When CH3OH on Ru(0001) precovered with C10H14 (p-cymene) at 0.6 per nm² (1.59 nm² cell, cymene: p-cymene) is calculated with r2SCAN+rVV10//rev-vdW-DF2 (remark: the same calculation in rev-vdW-DF2 missed its lab check on clean surfaces), the adsorption energy (negative values indicate binding) is -0.84 eV.

When SiHCl3 adsorbed on the Rh(100) surface is calculated with r2SCAN+rVV10//rev-vdW-DF2 (remark: the same calculation in rev-vdW-DF2 missed its lab check; some starts fell apart, so it may be short-lived), the adsorption energy (negative values indicate binding) is -0.87 eV and the energy of formation from HCl(g), SiH4(g) and H2(g) is -3.41 eV.